First-principles data

Q: What does SevenNet-0 (machine-learned potential) give for Pt3Ru6NbTa2 (C2/m) (pressurized to 2 GPa)?
A: The lowest ω_opt(Γ) (< 0 if imaginary) is 55.66 1/cm.

Task: estimate the LDA (VWN) result for Rb4HCl2Br (P2/m) (-0.5% strain applied along the [100] axis).
Answer: calculated Eg (direct) 3.333 eV